With r²SCAN+rVV10, we obtain for VTe2 (P-3m1) a formation energy of -0.43 eV/atom.

Calculations on Li2BaTe2 (I4/mmm) with MACE-MPA-0 (machine-learned potential) yield a formation energy of -1.32 eV/atom.

Calculations on orthorhombic TiTaW2Si2 (No. 42) with DFT (r2SCAN) yield a formation energy of -0.44 eV/atom.

With r²SCAN+D3(BJ), we obtain for triclinic NS2O (No. 2) a formation energy of -0.16 eV/atom.

Calculations on cubic TiMnRhGe (No. 216) with DFT (r2SCAN) yield a formation energy of -0.54 eV/atom.

Calculations on tetragonal CaZnSSe (No. 115) with WC (remark: doubtful: it includes the strain energy of another functional's geometry) yield a formation energy of -1.20 eV/atom.

Calculations on hexagonal Ti2PtPdIn2 (No. 187) with DFT-PBEsol yield a formation energy of -0.54 eV/atom.

With PET-OMAD-S (machine-learned potential), we obtain for tetragonal HgIn2Se4 (No. 111) a formation energy of -0.43 eV/atom.

With MACE-MPA-0 (machine-learned potential), we obtain for monoclinic MgV2S6 (No. 12) (remark: doubtful: it relaxed to a cell whose proportions differ from the given one's by over 8%) a formation energy of -0.67 eV/atom.

With DFT (LDA), we obtain for monoclinic CsH2As (No. 5) (remark: doubtful: it includes the strain energy of another functional's geometry) a formation energy of -0.30 eV/atom.

With AM05, we obtain for LiCdBiF6 (P3) (remark: doubtful: it includes the strain energy of another functional's geometry) a formation energy of -2.39 eV/atom.

Calculations on orthorhombic Nb2Se5 (No. 43) with DFT-PBEsol yield a formation energy of -0.41 eV/atom.

With MS2, we obtain for AlBNAs (R3m) a formation energy of -0.67 eV/atom.

Calculations on trigonal Bi4S3OCl4 (No. 156) with rVV10 yield a formation energy of -0.88 eV/atom.

Calculations on Ni5Pd (R32) with SevenNet-l3i5 (machine-learned potential) yield a formation energy of 0.03 eV/atom.

With DFT (r2SCAN), we obtain for Lu2PtO2 (I4/mmm) a formation energy of -2.78 eV/atom.

Calculations on LiTaOsSi (F-43m) with mBEEF yield a formation energy of -0.49 eV/atom.

In the lab, CuInTe2 (I-42d) shows a formation enthalpy of -107.1 kJ/mol. Calculations on chalcopyrite CuInTe2 with DFT-PBEsol yield a formation energy of -0.22 eV/atom.

With optB88-vdW, we obtain for orthorhombic BaPtTlSn2 (No. 44) a formation energy of -0.52 eV/atom.

Calculations on triclinic TaVS5 (No. 2) with DFT (r2SCAN) yield a formation energy of -0.83 eV/atom.

Calculations on BaPtSn2Si (I4mm) with mBEEF yield a formation energy of -0.67 eV/atom.

Calculations on hexagonal CaAu3SnGe (No. 187) with PET-OMat-S (machine-learned potential) yield a formation energy of -0.27 eV/atom.

With vdW-DF3-opt2, we obtain for orthorhombic Be2ZnSSe2 (No. 36) a formation energy of -0.88 eV/atom.

With r²SCAN+D3(BJ)-ATM, we obtain for Y2Pd2O5 (P42/m) a formation energy of -2.45 eV/atom.